Computed values

| Formula | Space group | Method | Remark | Result |
|---|---|---|---|---|
| MnVTa2 | #10 | vdW-DF-cx | - | polycrystalline transverse sound velocity 2.491 km s⁻¹; Debye characteristic temperature from elastic data 338.4 K |
| Sr2NbRuO6 | P4/mcc | PBEsol | - | net spin moment 0.06 Bohr magnetons per atom |
| FeRuBi2O6 | #146 | PBE | doubtful: it includes the strain energy of another functional's geometry | enthalpy of formation -1.15 eV atom⁻¹ |
| PbGe7 | #38 | r2SCAN | - | enthalpy of formation 0.12 eV atom⁻¹ |